{"compound": "otherwise hydrogen-terminated Si(001) 2x1 surface whose outermost substrate layer is Ge", "system": "reaction SnH2* → Sn* + H2(g) (elimination from an adsorbed fragment; the group's H leaves with one of its own H atoms) bridging neighbouring atoms of two dimers in one row (Ge and Ge), 2.36 nm² cell", "method": "r2SCAN+rVV10", "remark": "not checked against measurements", "reaction energy (to the separated products) [eV]": 0.51, "reaction energy (to the adsorbed products, before desorption) [eV]": 0.44, "desorption energy of the gaseous product [eV]": 0.07}
{"compound": "zinc-blende ZnSe", "space_group": "F-43m", "system": "H migration by the interstitial mechanism, path: the lowest for long-range travel, charge +1", "method": "r2SCAN", "remark": "not checked against measurements", "migration barrier at a hydrostatic volume change of -1.5% [eV]": 0.498, "migration barrier at a hydrostatic volume change of +1.5% [eV]": 0.574, "migration barrier at +2% biaxial strain in the (001) plane in the most favourable orientation [eV]": 0.551, "migration barrier at -1% strain under uniaxial stress along [110] in the most favourable orientation [eV]": 0.489, "migration barrier at +1% strain under uniaxial stress along [110] in the most favourable orientation [eV]": 0.548}
{"compound": "a-Al2O3 (7.2 OH/nm²)", "system": "inhibitor layer of butylamine (bound by BuNH2 + OH* → C4H10N* + H2O), 1.11 nm² cell", "method": "ωB97M-V//r2SCAN+rVV10", "remark": "r2SCAN+rVV10 missed its lab check on layers' densities and losses; one patch of a glass that a learned potential made; some protons have moved; the full layer is unfavourable at 200 °C and 100 Pa; the slab has a lower form", "saturation coverage (until sites run out or further molecules gain over 0.5 eV less than the first) [molecules per nm²]": 4.5}
{"compound": "isolated neutral Sb–Pt atom pair", "system": "lowest electronic state found, relative to the separate atoms", "method": "scalar-relativistic r2SCAN", "remark": "not checked against measurements", "interaction energy (0.9 Å apart) [eV]": 505.6, "interaction energy (1 Å apart) [eV]": 320.3, "interaction energy (1.1 Å apart) [eV]": 205.5}
{"compound": "gas-phase dissociative ionization e⁻ + IrCp(CO)(N2) → IrCp(CO) + N2⁺ + 2 e⁻", "method": "ωB97M-V//ωB97X-D3(BJ)", "remark": "not checked against measurements; a ground state's spin is unsure", "thermochemical threshold energy at 0 K [eV]": 17.23}
{"compound": "AlIr", "space_group": "Pm-3m", "system": "randomly distributed Ir vacancies, 11.8 per 100 lattice sites, or 24% of the Ir sites, atoms at rest, averaged over directions", "method": "LDA + Kubo-Greenwood on PBEsol geometries", "remark": "not checked against measurements; spin-orbit coupling, which is left out, would probably raise it", "residual resistivity [μΩ cm]": 131, "residual resistivity per defect concentration [μΩ cm per % of sites]": 11}
{"compound": "an adatom of Cl on free-standing monolayer 2H-MoTe2", "method": "rev-vdW-DF2", "remark": "not checked against measurements", "binding energy of the free neutral atom to the sheet (positive if bound) [eV]": 1.50}
{"compound": "a-In-Ga-O (cation ratio In:Ga = 1:5)", "system": "Ga atom (neighbours O at 1.81, 1.88, 1.90 and 1.91 Å; H at 2.17 Å; nearest metal Ga at 2.90 Å; 2.17 Å from the defect) at interstitial H (charge 0; as H on metal; nearest metals Ga at 2.1 Å, Ga at 2.2 Å, Ga at 2.9 Å, Ga at 2.9 Å and In at 3.1 Å)", "method": "LAK on r2SCAN geometries", "remark": "a learned potential made the glass; the structure isn't a minimum in HSE06; the isotropic part lacks core polarization; this form is never the stable one in HSE06", "isotropic ⁶⁹Ga hyperfine coupling [MHz]": -89.5, "principal ⁶⁹Ga hyperfine value (smallest in size) [MHz]": -81.7, "principal ⁶⁹Ga hyperfine value (middle in size) [MHz]": -92.7, "principal ⁶⁹Ga hyperfine value (largest in size) [MHz]": -94.2}
{"compound": "substitutional Mg at a site 2.2 Å below the W(110) surface", "method": "rev-vdW-DF2", "height of Mg above the clean surface's top atoms [Å]": -2.17, "displacement of Mg from the lattice site [Å]": 0.00, "distance from Mg to the nearest W [Å]": 2.78, "Bader charge of Mg [e]": 1.50, "largest displacement of a host atom [Å]": 0.11}
{"compound": "amorphous In-Zn oxide (In:Zn = 1:1)", "system": "Zn atom (bonded to 4 O and 1 H; to 4 O without the defect; 1.93 Å from the defect) at an O vacancy holding one H (charge +1; as H on metal; the missing O was bonded to 1 In and 3 Zn; nearest metals Zn at 1.9 Å, In at 1.9 Å, Zn at 2.1 Å, Zn at 2.6 Å and Zn at 3.3 Å)", "method": "LAK on r2SCAN geometries", "remark": "such values missed their lab check; a learned potential made the glass", "quadrupole coupling C_Q of ⁶⁷Zn [MHz]": 18.7}
{"compound": "Ta3Ni2Si", "space_group": "Fd-3m", "system": "r2SCAN structure", "method": "PBEsol", "ballistic conductance per area (across the (001) plane) [×10¹⁵ S/m²]": 0.275, "ballistic conductance per area (across the (110) plane) [×10¹⁵ S/m²]": 0.286, "ballistic conductance per area (across the (111) plane) [×10¹⁵ S/m²]": 0.291}
{"compound": "gaseous SeO(OH)2", "system": "name: dihydroxooxoselenium", "method": "binary-encounter-Bethe (BEB) theory on Hartree-Fock orbitals with an ωB97M-V threshold", "remark": "not checked against measurements", "total electron-impact ionization cross section at 12 eV [Å²]": 0.0881, "total electron-impact ionization cross section at 15 eV [Å²]": 0.470, "total electron-impact ionization cross section at 20 eV [Å²]": 1.74, "total electron-impact ionization cross section at 30 eV [Å²]": 4.18, "total electron-impact ionization cross section at 50 eV [Å²]": 6.62, "total electron-impact ionization cross section at 70 eV [Å²]": 7.49}
{"compound": "Y4PdGa12", "space_group": "Im-3m", "system": "r2SCAN structure", "method": "LAK", "product ρλ of resistivity and mean free path (constant mean free path) [×10⁻¹⁶ Ω m²]": 26.2}
{"compound": "elementary step CHC* → CH* + C* on TiN(100) with mixed N/Ti termination", "method": "harmonic transition-state theory on rev-vdW-DF2", "remark": "this method missed its lab check on barriers", "log10 of the forward rate constant in s⁻¹ (200 °C)": -8.6, "log10 of the forward rate constant in s⁻¹ (300 °C)": -5.2, "log10 of the forward rate constant in s⁻¹ (400 °C)": -2.7, "log10 of the backward rate constant in s⁻¹ (300 °C, per site at unit coverages)": 9.5}
{"compound": "CHCCCHC(ads) → CHCC(ads) + CHC(ads) on C49-TiSi2(021) (Si termination, a < c < b)", "method": "RPBE//rev-vdW-DF2", "remark": "the surface itself rearranges", "activation barrier from the adsorbed reactant [eV]": 1.09}
{"compound": "5-layer stack of WSe2 in AbA BcB CaC AcA CbC stacking", "system": "sites lettered from the bottom, anions in capitals", "method": "optB86b-vdW", "remark": "not checked against measurements", "valence band maximum relative to the vacuum above [eV]": -5.111, "conduction band minimum relative to the vacuum above [eV]": -4.045}
{"compound": "amorphous InGaZnO_x (In/Ga/Zn molar ratio 10/1/1)", "system": "In atom (bonded to 5 O; 2.98 Å from the defect) at an O vacancy (charge 0; the missing O was bonded to 3 In; nearest metals In at 1.5 Å, In at 1.9 Å, In at 2.6 Å, In at 3.0 Å and In at 3.5 Å)", "method": "HSE06 on r2SCAN geometries", "remark": "such values missed their lab check, which had only other elements; a learned potential made the glass", "quadrupole coupling C_Q of ¹¹⁵In [MHz]": 246}
{"compound": "Pt(MeCp)Me3 adsorbed on bare bixbyite Y2O3(111)", "system": "coverage 0.52 per nm², intact", "method": "r2SCAN+rVV10", "remark": "partly dissociated, with a bond stretched by over 18%", "shortest bond from adsorbate C to surface Y [Å]": 2.76, "shortest bond from adsorbate H to surface Y [Å]": 2.51, "shortest bond from adsorbate Pt to surface O [Å]": 2.10, "largest change in Pt-C bond length on adsorption [Å]": 2.485, "largest change in C-C bond length on adsorption [Å]": -0.023, "largest change in C-H bond length on adsorption [Å]": 0.017}
{"compound": "polar o-HfO2 with 3.12% of the cations replaced by Ca and 1.56% of the O sites left vacant as compensation", "system": "(111) film at 0% biaxial strain, one quasi-random Hf31CaO63 cell, uniform polarization reversal with the polar and spacer layers swapping roles", "method": "r2SCAN", "remark": "the same calculation in r2SCAN+rVV10 missed its lab check; another path to the same state is lower; real films switch at far lower fields", "intrinsic coercive field from the path's steepest slope (forward) [MV/cm]": 13.2, "intrinsic coercive field from the path's steepest slope (backward) [MV/cm]": 11.4}
{"compound": "GaN", "space_group": "P63mc", "system": "periodically ordered alloy containing 1 Fe_Ga per 8 Ga lattice sites, wurtzite structure, neutral Ga7FeN8 cell of symmetry P3m1, in tension along [0001], other stresses relaxed", "method": "r2SCAN", "magnetic moment (per 16-atom cell, at 12.5% tensile strain) [μB]": 5, "magnetic moment (per 16-atom cell, at 13.9% tensile strain) [μB]": 5, "magnetic moment (per 16-atom cell, at 15% tensile strain) [μB]": 5, "magnetic moment (per 16-atom cell, at 15.6% tensile strain) [μB]": 5, "magnetic moment (per 16-atom cell, at 16.2% tensile strain) [μB]": 5, "magnetic moment (per 16-atom cell, at 17.5% tensile strain) [μB]": 5}
{"compound": "O interstitial in amorphous In-Ga-Zn-O (In:Ga:Zn = 1:3:6)", "system": "at a site where it rests at charge 0 as a peroxide ion, with O bonded to Ga at 1.92 Å, Zn at 2.13 Å, Zn at 2.19 Å, and O bonded to Zn at 2.08 Å, Ga at 2.08 Å, Fermi level at the conduction band minimum, against ½O2", "method": "HSE06 (relaxed in HSE06)", "remark": "a learned potential made the glass; not checked against measurements, and a related check on crystals missed; one site in one model; a lower form of another sort isn't counted", "formation energy (charge -1) [eV]": 0.16}
{"compound": "loss of the cyclo-CCHCHCHCH ligand from Rh(cyclo-CCHCHCHCH)(CH2CHCHCH2)* to the Rh(211) surface, leaving Rh(CH2CHCHCH2)*", "method": "harmonic transition-state theory on RPBE//rev-vdW-DF2", "remark": "no saddle, and the path may rise further", "log10 of the forward rate constant in s⁻¹ (200 °C)": 7.7, "log10 of the forward rate constant in s⁻¹ (300 °C)": 8.6, "log10 of the forward rate constant in s⁻¹ (400 °C)": 9.2, "log10 of the backward rate constant in s⁻¹ (300 °C, per site at unit coverages)": 8.3}
{"compound": "As-doped Si3Ge (P-4m2, 0.694% of Si sites substituted, 2.5×10²⁰ cm⁻³)", "system": "ordered alloy, periodic array of neutral dopants, site beside 2 Si and 2 Ge, at the undoped r2SCAN lattice, site symmetry mm2, no spin-orbit coupling", "method": "TASK on r2SCAN geometries", "remark": "the same calculation in HSE06 missed its lab check; another form is close in energy, and other methods may prefer it; the sampled k-points may miss some valleys", "optical effective mass (undoped host with as many electrons in jellium) [m_e]": 0.446, "unscreened plasma energy (undoped host with as many electrons in jellium) [eV]": 0.881}
{"compound": "reaction 1/2 AlH3(N(CH3)3)(g) + 1/2 [IrCl3]2(g) → Ir(s) + 1/2 AlCl3(g) + 1/2 N(CH3)3(g) + 3/2 HCl(g)", "method": "RPBE//rev-vdW-DF2", "remark": "this method missed its lab check, putting depositions too far uphill", "electronic reaction energy [eV]": -3.37, "reaction free energy with each gas at 1 bar (200 °C) [eV]": -4.35, "reaction free energy with each gas at 1 bar (300 °C) [eV]": -4.55, "reaction free energy with each gas at 1 bar (400 °C) [eV]": -4.74}